formula  method  remark  AF thermal conductivity at room temperature [W m-1 K-1]
amorphous SbS (atomic ratio Sb:S = 38:62)  r²SCAN+rVV10  this method failed its lab check; its conductivities tend to be low  0.190